PBE gives ScGa2AlN4 [P3m1] (at 8 GPa) a volume of 11.7 Å3/atom. PBE gives In3AuNi2 [Cmmm, orthorhombic] (+2% uniaxial strain along [010]) a volume of 19.5 Å3/atom. PBE0 gives KRbBrI [P4/mmm, tetragonal] (+2.4% biaxial strain in the (001) plane) a computed direct band gap of 5.622 eV. MACE-MPA-0 (machine-learned potential) predicts that TaMg [Pm-3m] (remark: without LO-TO splitting) has a highest-frequency Γ mode without LO–TO splitting of 287 1/cm. GLLB-SC predicts that Ta2O5 [Cmmm, orthorhombic] (-0.8% uniaxial strain along [100]) (remark: doubtful) has a CBM effective mass of 0.54 mₑ. PBE predicts that SnMn3 [P6_3/mmc, hexagonal] (spins ferromagnetic) has a volume of 13.8 Å3/atom. LDA gives Pb2Bi2Se5 [P-3m1] (+2% biaxial strain in the (0001) plane) a computed VBM–CBM gap of 0.24 eV. revPBE predicts that RuFeCTe [Pmn21] has a computed VBM–CBM gap of 0.00 eV. PBEsol predicts that YInSnMoS8 [I-4m2] has an a of 8.659 angstrom, a unit-cell edge length c of 7.900 angstrom, a mass per unit volume of 3.784 g/cc, an average nearest-neighbor distance ⟨dNN⟩ of 2.358 angstrom, a minimum distance from Mo to its nearest neighbors of 2.167 angstrom and a maximum first-shell bond length around molybdenum of 2.167 angstrom. r2SCAN+D3(BJ) gives Se3Cl2 [P2_1/c, monoclinic] (remark: doubtful) a mh* (harmonic average over directions) of 1.805 mₑ. PET-OMat-S (machine-learned potential) gives Co4GeSi3 [Pm] a shear modulus (VRH average) of 85.14 GPa and a Young's modulus (Voigt–Reuss–Hill average) of 219.9 GPa. r²SCAN gives wurtzite GaN [P6_3mc, hexagonal] (+1.2% biaxial strain in the (0001) plane) an energy relative to the unstrained structure of 4.396 meV atom⁻¹ and an average in-plane stress (tensile positive) of 5.190 GPa.